DFT results

Q: What does HSE06 give for O-vacancy-assisted migration of O-site N in HfSiO4 (zircon-type, q = +1) (remark: In r2SCAN a form with the empty site further from the guest, or the host further rearranged, lies up to 0.4 eV below the lowest compact form; this method missed its lab check)?
A: The migration energy along the [1 0 0] direction is 2.19 eV.

Task: estimate the RPA+ on HSE06's orbitals result for Ti-vacancy-assisted migration of Ti-site Hf in TiO2 (rutile, q = -4) (remark: this method missed its lab check).
Answer: migration energy along the [0 0 1] direction 2.54 eV

Q: What does RPA+ on r²SCAN's orbitals give for H_i migration in WS2 (bulk 2H, q = +1) (remark: this method missed its lab check)?
A: The migration barrier in the (0 0 1) plane is 0.36 eV.

Q: What does HSE06 on a learned potential's paths give for Cu_i migration in orthorhombic BaDyCuTe3 (Cmcm) (ion charge: 1, path: the easiest)?
A: The migration barrier is 0.76 eV.

Task: estimate the r²SCAN on a learned potential's paths result for O migration by the vacancy mechanism in tetragonal BaTiO3 (P4mm) (charge: -2, path: the easiest).
Answer: migration barrier 0.61 eV

Q: What does HSE06 give for N migration by the vacancy mechanism in ZrO2 (P21/c) (monoclinic, on O's site, paired with a vacancy of O, charge -1)?
A: The migration energy along [0 1 0] is 2.93 eV and the highest solute-jump saddle-point energy Esp is 2.83 eV.

Task: estimate the r2SCAN result for K_i migration in Y2O3 (bixbyite, q = +1) (remark: this method missed its lab check).
Answer: migration energy for three-dimensional diffusion 1.57 eV

Q: What does r2SCAN give for N migration by the interstitial mechanism in ZnS (F-43m) (zinc-blende, charge -1)?
A: The migration barrier in all three dimensions is 1.49 eV.